Computed values

Cl6RbSrY (space group #163) by r²SCAN+rVV10 shifted to the HSE06 gap -> onset of direct absorption at 1 per μm 6.88 eV, calculated onset above band gap 0.04 eV, onset of direct absorption at 10 per μm 6.95 eV, direct absorption at 589 nm 0.00 per μm, efficiency of an ideal solar cell 0.5 μm thick by direct absorption 0.0 %
AsBiCdSr2 (space group #36) by r²SCAN+rVV10 -> field gradient Vzz (As) 12.2 ×10²¹ V/m², field gradient's asymmetry (As) 0.55, quadrupole coupling size (As) 91.6 MHz, highest NQR line (As) 48.1 MHz
CrRb2S4Ti (space group #70) by r²SCAN+rVV10 -> magnetisation 0.21 T
BiMg4Ni (space group #15) by r2SCAN -> interband ε2 (3 eV) 17, interband ε2 (5 eV) 4.0
Ba2NpO10P2 (space group #12) by r²SCAN+U -> magnetisation 0.050 T
C35H27N3O2 (space group C2) by r²SCAN+rVV10 -> hole mass (at 3° from a) 3.5 m_e, hole mass (along b) 10 m_e, hole mass (at 3° from the normal to the ab plane) 20 m_e
Al2BaSe4 (space group #97) by r²SCAN+rVV10 -> calculated least direct gap 3.64 eV
C8H8Br2CoN2S2 (space group #15) by r²SCAN+rVV10 -> field gradient Vzz (N) -5.30 ×10²¹ V/m², field gradient's asymmetry (N) 0.39, quadrupole coupling size (N) 2.62 MHz, highest NQR line (N) 2.22 MHz, field gradient Vzz (Co) -5.48 ×10²¹ V/m², field gradient's asymmetry (Co) 0.89
spinel MgSe4Y2 by HSE06 -> calculated band gap 2.17 eV
CH3N5OZn (space group #57) by r²SCAN+rVV10 -> electrons per atom (filled shells, N 2p) 3.6, band centre from the valence band top (filled shells, N 2p) -5.06 eV, electrons per atom (filled shells, H 1s) 0.4, band centre from the valence band top (filled shells, H 1s) -7.69 eV
Sc3CoCu2 (space group P4/mmm) by r2SCAN -> net moment 0.00 μB/atom
Heusler AlMnPd2 (space group #225) by r2SCAN -> states at the Fermi level per eV per atom of its element (Pd 4d) 0.24, states at the Fermi level per eV per atom of its element (Mn 3d) 0.31, states at the Fermi level per eV per atom of its element (Al 3p) 0.50